First-principles data

formula & symmetry & case & method & remark & total magnetic moment per atom [μB/atom] \\
\hline
BaFeSi3 & I4mm & (100) surface, 12.7 Å film & DFT (PBEsol) & doubtful & 0.1 \\
NdIrSi3 & No. 107 & - & BEEF-vdW & - & 0.7 \\
(110)-oriented LiNbFeSn surface & No. 216 & thickness t = 4.3 Å & DFT (PBEsol) & doubtful & 0.5 \\
CoNi2Cu2Al5 & No. 99 & - & DFT (r2SCAN) & - & 0.1 \\
(001)-oriented Cu4MnSe4 surface & No. 121 & thickness t = 5.6 Å & optPBE-vdW & - & 0.3 \\
(101)-oriented MnAl surface & No. 141 & thickness t = 13.2 Å & MS1 & - & 1.5 \\
(001)-oriented FrVTe2 surface & No. 15 & thickness t = 11.3 Å & r²SCAN+D3(BJ) & - & 0.5 \\
VSnS4 & Pmn21 & sheet, 2 layers & HSE06+D3(BJ) & - & 0.2 \\